Simulation summary

Crystal	Space group	Theory	DOS at E_F [per eV per atom]
Sr3Y3ScS8	R-3m	DFT-r2SCAN	0.27